Computed values

* S diffusion along the coincident-site Ir(111)/SiO2(0001) heterointerface (O-terminated α-quartz SiO2), domain-matched at 13:4 surface unit cells, 13.9° twist, SiO2 carrying strains of -0.4% and -0.4%: r²SCAN (remark: this method missed its lab check; an idealized interface) energy of the substitutional S above the most stable state of S there 0.41 eV, energy of the pair of substitutional S and a vacancy on Ir sites above the most stable state of S there 0.11 eV, energy of the S interstitial or interstitialcy above the most stable state of S there 0.00 eV